DFT results

GeSb2Se2Te2 [No. 119] | PBE | formation energy from the elements: -0.06 eV per atom
Fe2RuCd [No. 225] | SevenNet-l3i5 (machine-learned potential) | formation energy from the elements: 0.34 eV per atom
ordered Ge0.6Si0.4 [No. 160] | PBE (remark: doubtful: it includes the strain energy of another functional's geometry) | formation energy from the elements: 0.04 eV per atom
KLaHf2O6 [Fm-3m] | r2SCAN (remark: doubtful: it includes the strain energy of another functional's geometry) | formation energy from the elements: -3.45 eV per atom
Al4In7GaN12 [No. 156] | vdW-DF-cx (remark: doubtful: it includes the strain energy of another functional's geometry) | formation energy from the elements: -0.59 eV per atom
Sr4CoMoO8 [No. 65] | PBE+U | formation energy from the elements: -2.68 eV per atom
LiLaAg4Ge4 [P4mm] | PBE (remark: doubtful: it includes the strain energy of another functional's geometry) | formation energy from the elements: -0.15 eV per atom
B3P2As [No. 156] | LDA | formation energy from the elements: -0.31 eV per atom
ScTaV2Re2 [No. 44] | PBEsol | formation energy from the elements: -0.27 eV per atom
SnSi5C3Ge3 [No. 156] | WC (remark: doubtful: it includes the strain energy of another functional's geometry) | formation energy from the elements: 0.38 eV per atom
PbTiO3 [Amm2] | PBE | formation energy from the elements: -2.32 eV per atom [measured: PbTiO3 (distorted CaTiO3 type, P4mm): formation enthalpy = -286.5 kcal/mol (298 K)]
PdNiSi2 [No. 6] | r2SCAN (remark: doubtful: it includes the strain energy of another functional's geometry) | formation energy from the elements: -0.47 eV per atom
half-Heusler ZrCoAs | LDA | formation energy from the elements: -0.97 eV per atom
TiTaVSi6 [P2] | PBEsol | formation energy from the elements: -0.60 eV per atom
PbSiGe2 [No. 6], P1 order with 67% unlike pairs | PBE | formation energy from the elements: 0.22 eV per atom
SnMo3S8 [No. 44] | r2SCAN+rVV10 (remark: doubtful: it includes the strain energy of another functional's geometry) | formation energy from the elements: -0.70 eV per atom
GeSSe [P3m1] | RPBE+D3 | formation energy from the elements: -0.19 eV per atom
Li2Co3B2 [Pbam] | PBE | formation energy from the elements: -0.23 eV per atom
HfV2O6 [No. 164] | r2SCAN (remark: doubtful: it includes the strain energy of another functional's geometry) | formation energy from the elements: -2.79 eV per atom
In4Se3S [P3m1] | TPSS (remark: doubtful: it includes the strain energy of another functional's geometry) | formation energy from the elements: -0.50 eV per atom
Ba2TiSnO6 [No. 123] | PBEsol | formation energy from the elements: -2.76 eV per atom
Sb2AlP2As [No. 156] | PBE | formation energy from the elements: -0.04 eV per atom
Au2AgSn [No. 187] | r2SCAN (remark: doubtful: it includes the strain energy of another functional's geometry) | formation energy from the elements: 0.01 eV per atom
CdPbTe2 [No. 115] | PBEsol | formation energy from the elements: -0.19 eV per atom